## AlTi₂C (P6₃/mmc), Znᵢ
RPBE on r2SCAN geometries results
remark: not checked against measurements
solution energy (against bulk Zn): 0.60 eV

## single interstitial B atom in a-Cu₅₀Zr₅₀, relaxed from the largest voids, mean over sites
DFT-r2SCAN results
remark: not checked against measurements; a learned potential made the glass
solution energy (against bulk B): -0.73 eV
solution energy at the easiest hop's saddle (against bulk B): 0.09 eV